Calculated properties

The (102) surface plane of AcAgOSe (P4/nmm) was studied in r2SCAN meta-GGA, where its E_surf equals 0.62 J m⁻². Within r²SCAN+U, LiBa₄MnWTeO₁₂ (P3m1) is found to have a largest atomic magnetic moment of 4.19 μ_B, a magnetization of 0.00 T and an energetic preference for ferromagnetism over the lowest-lying alternative ordering of -9 meV per magnetic atom. Within r²SCAN+rVV10, CoGaNbS₅ (P2₁/m) is found to have an E_f of -0.84 eV/atom. Within r²SCAN+rVV10, NiO (Fm-3m) is found to have an E_f of -1.23 eV/atom. In experiments on NiO (Fm-3m), the formation enthalpy is -240 kJ/mol (rock salt). Within r2SCAN meta-GGA, Ni2Pd2Au (I4/mmm) is found to have a calculated E_gap of 0.00 eV. Within r²SCAN with independent particles and G0W0's gap, Ba₂YGaTe₅ (Cmc2₁) (gap: G0W0, wavelength: 589, thickness: 500) is found to have a difference in optical absorption threshold between polarizations of 0.05 eV, an absorption coefficient at 589 nm of 3.28 per μm, a photovoltaic efficiency limit for an absorber thickness of 500 nm of 27.5 % and an ε∞ (IPA) of 6.76. Cu₃GaO₃ (P1̄) was studied in r2SCAN meta-GGA, where its ρ_calc equals 6.43 g/cm3, its formation energy ΔEcp relative to the most competing phases equals 66 meV atom⁻¹, its cohesive energy equals 4.31 eV/atom and its Fermi-level density of states equals 0.01 per eV per atom. Within r²SCAN+rVV10, HgReCl6 (R3) is found to have a calculated E_gap of 1.47 eV. The (111) surface plane of MnCo₂B₂ (Cmmm) was studied in r2SCAN meta-GGA, where its work function φ equals 4.91 eV. Within r2SCAN meta-GGA, FeNi₄Al₆ (Immm) is found to have a K0 of 149 GPa. BaCuO2 (Pnma) was studied in HSE06 hybrid DFT, where its average volume per atom equals 16.2 Å3/atom. W₅AuBi (P3m1) was studied in r2SCAN meta-GGA, where its ρ_calc equals 16.78 g/cm3, its formation energy ΔEcp relative to the most competing phases equals 43 meV atom⁻¹, its cohesive energy equals 6.47 eV/atom and its Fermi-level density of states equals 0.42 per eV per atom. The (10-11) surface of Mn3Rh3Si2B (P-62m) was studied in r2SCAN meta-GGA, where its E_surf equals 2.01 J m⁻². YMo₂N₃ (P4/mmm) was studied in r2SCAN meta-GGA, where its ρ_calc equals 7.31 g/cm3, its formation energy ΔEcp relative to the most competing phases equals 48 meV atom⁻¹, its cohesive energy equals 5.97 eV/atom and its Fermi-level density of states equals 0.33 per eV per atom. Within HSE06 hybrid DFT, MnRuO4 (I41md) is found to have a calculated direct gap Eg^dir of 1.40 eV. PtIrBr₇ (Cmc2₁) (spin polarization neglected) was studied in r²SCAN+rVV10, where its average volume per atom equals 27.0 Å3/atom. The (001) surface of Bi2B6O9 (C2) was studied in r²SCAN+rVV10, where its E_surf equals 0.12 J m⁻². Bi₃RuO₇ (C222₁) was studied in HSE06 hybrid DFT, where its calculated direct gap Eg^dir equals 1.10 eV. CaF₂ (calcium difluoride) (P4/mmm) was studied in an optimally tuned hybrid, where its calculated E_gap equals 10.77 eV. In the lab, CaF2 (Fm-3m) shows a band gap of 12.1 eV (bulk). Within r²SCAN+U, VSiO3 (Cmcm) is found to have an average volume per atom of 9.7 Å3/atom. Within PBEsol+DMFT at 600 K with a fixed double counting, Y2Fe3Si4 (Cmcm) (double counting: fixed, bands: pbesol, kelvin: 600) is found to have a magnetic-ion PDOS normalized to the total DOS at the poorer DMFT gap edge (0 when the gap is absent or determined by a wide band) of 0.00 %. Within r2SCAN meta-GGA, Mn4Te5 (I4/m) is found to have a magnetic moment of 2.00 μB/atom. Within r²SCAN+U, Y₂Cr₂O₇ (I4₁/a) is found to have an elastic shear modulus of 99 GPa and an E of 256 GPa. Li₂CdSiTe₄ (I4̄2m) was studied in r²SCAN+rVV10, where its E_f equals -0.60 eV/atom. Cu₂ZrRuO₆ (Ibca) was studied in r²SCAN+U, where its magnetic moment equals 0.00 μB/atom. CrSbF₁₀ (P2₁/c) was studied in r²SCAN+U+rVV10, where its calculated direct gap Eg^dir equals 1.16 eV. Within r2SCAN meta-GGA, NbOF (P2₁/c) (spin polarization neglected) is found to have an average volume per atom of 13.0 Å3/atom. Within r2SCAN meta-GGA, Mn₂Ni₅Ga (I4/mmm) is found to have an E_f of -0.26 eV/atom. Fe₄Ru₃Ga (R3̄m) was studied in r2SCAN meta-GGA, where its E_f equals -0.07 eV/atom. Within r²SCAN+rVV10, ZnReCl₆ (P3̄1c) is found to have a stabilisation energy of spiral magnetic order with respect to the lowest-energy collinear order of 1.4 meV per magnetic atom, a spin-spiral twist rate q of 392 ° per nm, a modulation period of the spiral spin structure of 9 Å and a deviation from collinearity of the nearest mutually rotated spins in the spin spiral of 60 deg. KCo₂Te₂ (Cmmm) was studied in r2SCAN meta-GGA, where its E_f equals -0.37 eV/atom. ordered Ta₀.₅Nb₀.₅Os₄ (C2) was studied in r2SCAN meta-GGA, where its K0 equals 363 GPa.